{"formula": "Pbcn Hf0.5Zr0.5O2 (110) slab in vacuum (4 cation layers)", "case": "hkl relative to a 5.0 Å × 5.7 Å × 5.2 Å cell, alternating Hf and Zr cation planes, each surface covered with 2 H2O per 39 Å² cell", "xc": "r2SCAN+rVV10", "remark": "not checked against measurements", "surface stress along the cell's 5.21 Å edge (positive if tensile) [N/m]": -0.42, "surface stress perpendicular to the cell's 5.21 Å edge (positive if tensile) [N/m]": 0.26, "magnitude of the shear surface stress along the cell's 5.21 Å edge [N/m]": 0.07}